Simulation summary

[r²SCAN+U] Li2ZnMnF6 in R-3, No. 148: swelling with the Li, against the emptied crystal = 19.2 %, mean voltage for removing all the Li = 4.27 V, mean binding energy of the Li = 4.27 eV per atom, energy above rivals with all the Li removed = -90 meV per atom, energy above rivals once emptied of Li = -90 meV per atom
[r²SCAN+U] NiCoAc2O6 in R-3: lead of parallel spins with both orders on one structure = 72.8 meV per magnetic atom, change of the lead of parallel spins for each 1% more volume = -0.47 meV per magnetic atom, excess volume of parallel spins over the opposed order = -0.08 %, size of the moments with parallel spins over that in the opposed order = 1.07